Nb3Ru6In2Ga (space group Immm)
functional: PET-OMAD-S (machine-learned potential)
bulk elastic modulus: 223 GPa

Al$_{5}$Si (space group Cmmm)
functional: DFT-PBEsol
bulk elastic modulus: 84 GPa

Mn$_{2}$VAl$_{3}$ (space group P4/mmm)
functional: MACE-MPA-0 (machine-learned potential)
bulk elastic modulus: 142 GPa

Ti$_{2}$W$_{2}$Ru (space group I4/mmm)
functional: DFT-PBEsol
bulk elastic modulus: 234 GPa

Ag$_{2}$YBiTe$_{4}$ (space group P2/m)
functional: DFT-PBEsol
bulk elastic modulus: 58 GPa

Pd$_{4}$Cu$_{3}$ (space group R3)
functional: DFT-PBEsol
bulk elastic modulus: 188 GPa

Hf$_{2}$ZrAg (space group P4/mmm)
functional: PET-MAD-S 1.6 (machine-learned potential)
bulk elastic modulus: 100 GPa

KLiBe2Bi2 (space group P-3m1)
functional: PET-MAD-S 1.6 (machine-learned potential)
bulk elastic modulus: 32 GPa

Ba$_{2}$ZnSn (space group Fm$\bar{3}$m)
functional: DFT-HSE06
bulk elastic modulus: 25 GPa

AgZnInTe$_{2}$Se (space group P1)
functional: PET-OMAD-S (machine-learned potential)
bulk elastic modulus: 46 GPa

HgZn3SeS3 (space group Pmm2)
functional: PET-OMat-S (machine-learned potential)
bulk elastic modulus: 60 GPa

Ru$_{2}$Ni$_{3}$Ag (space group P4/mmm)
functional: HSE12s
bulk elastic modulus: 206 GPa

TiAgZnIn (space group P4mm)
functional: DFT-PBEsol
bulk elastic modulus: 108 GPa

PbGe$_{3}$ (space group I$\bar{4}$2d)
functional: DFT-HSE06
bulk elastic modulus: 55 GPa

HfNbVN3 (space group P312)
functional: PET-OMat-S (machine-learned potential)
bulk elastic modulus: 268 GPa

HfRu$_{2}$Cd (space group P4/mmm)
functional: DFT-PBEsol
bulk elastic modulus: 196 GPa

HfV3Ga2C2 (space group P3m1)
functional: DFT-PBEsol
bulk elastic modulus: 176 GPa

Sr$_{2}$La$_{2}$O$_{2}$Te$_{3}$ (space group C2/m)
functional: SevenNet-l3i5 (machine-learned potential)
bulk elastic modulus: 37 GPa

Zr$_{2}$RuPd (space group Fm$\bar{3}$m)
functional: DFT-HSE06
bulk elastic modulus: 171 GPa

TaTi$_{2}$Mo$_{5}$ (space group I4/mmm)
functional: EAM (force field)
bulk elastic modulus: 209 GPa

TaZnAl (space group P4/nmm)
functional: PET-OMat-S (machine-learned potential)
bulk elastic modulus: 123 GPa

fcc Au
functional: DFT-PBEsol
bulk elastic modulus: 176 GPa
experimental value: bulk modulus 173 GPa (fcc)

MgMn$_{4}$Se$_{2}$Te$_{3}$ (space group I$\bar{4}$m2)
functional: SevenNet-0 (machine-learned potential)
bulk elastic modulus: 43 GPa

Mg$_{2}$Ni$_{3}$Si Laves phase
functional: DFT-PBEsol
bulk elastic modulus: 139 GPa